Simulation summary

Mg₂HfO₄ (space group #12), aluminum dopant on a magnesium site by r2SCAN with HSE06 band edges (remark: further charges may be stable) => number of singly occupied orbitals in the +1 charge state 0.00, number of singly occupied orbitals in the 0 charge state 1
clinopyroxene CaZnGe₂O₆, germanium-site vacancy by r2SCAN with HSE06 band edges => number of singly occupied orbitals in the +2 charge state 0.00, number of singly occupied orbitals in the +1 charge state 1, number of singly occupied orbitals in the 0 charge state 2, number of singly occupied orbitals in the -1 charge state 1, number of singly occupied orbitals in the -2 charge state 0.00, number of singly occupied orbitals in the -3 charge state 1